First-principles data

Task: estimate the LAK on r2SCAN geometries result for an O atom (bonded to 2 In and 1 Zn at 1.90 to 2.09 Å) in amorphous InGaZnO4 of low density (4.75 g/cm³) (defect-free, quenched sample 8) (remark: such values missed their lab check; a learned potential made the glass).
Answer: ¹⁷O C_Q 4.20 MHz